Calculations on a surface Mo atom (bonded to H and 10 Mo; level with the adsorbate-free surface's top heavy atom; one of 4 alike) beside reacted H2S (split into S (on Mo) and 2 × H (on Mo)) on pristine Mo(110) (surface concentration Γ = 0.89 nm⁻²) with r2SCAN on r2SCAN+rVV10 geometries (remark: other products may be lower) yield a Bader effective charge of molybdenum in the ground state of 0.13 e and a Bader charge on Mo in the core-hole state, including the charge of the hole of -0.32 e.